- TlTi3C [#221]: LDA calculated band gap 0.00 eV
- Mn2Sr2OSe2F2 [#139], selenium-site sulfur (SSe), 1 in every 8 substituted: HSE06 substitution energy -0.14 eV
- ScSbS3 [#12]: rev-vdW-DF2 harmonic mean of the directional hole effective masses 0.872 m₀
- Hf3SiN [#63]: r2SCAN atomic volume 15.8 A^3/atom
- VTi4N4(001) surface [#87], 6.3 Å thick film: SevenNet-l3i5 (machine-learned potential) surface energy per unit area 1.82 J/m²
- NiPdF6(10-10) surface [#148], 5.7 Å thick film: HSE12 maximum atom-resolved spin moment 1.737 μ_B
- FeZr [#221], neutral missing iron atom (VFe), supercell of 32 atoms: PBEsol density of states within about 0.4 eV of the Fermi energy 0.631 states/eV per atom, spin polarisation of the electronic states near the Fermi level 3.51 %, maximum atom-resolved spin moment 0.271 μ_B
- YLaBa8O10 [#75]: PBEsol density of states within about 0.4 eV of the Fermi energy 0.211 states/eV per atom, alloy formation enthalpy from the I4 parent compounds Ba4LaO5 and Ba4YO5 -0.415 meV/atom
- Rh4IrNb5(101) surface [#123], 8.4 Å thick film: HSE06 (remark: doubtful: it includes the strain energy of another functional's geometry) surface energy per unit area 2.69 J/m²
- AgLi2NaI4(100) surface [#121], 6.6 Å thick film: r2SCAN (remark: doubtful: it includes the strain energy of another functional's geometry) surface energy per unit area 0.30 J/m²
- InZnNi4Hf2(10-10) surface [#164], 3.6 Å thick film: HSE06 E_vac − E_F 3.72 eV
- In2Zn2Sc2YLa [#115]: PET-OMat-S (machine-learned potential) G_Hill 25.26 GPa, modulus of elasticity (Hill average) 66.07 GPa, max. Γ phonon freq. (computed cell) 195.0 1/cm, isotropic Poisson ratio (VRH) 0.307, v_L (polycrystal) 3.956 km/s, aggregate shear-wave velocity V_S 2.086 km/s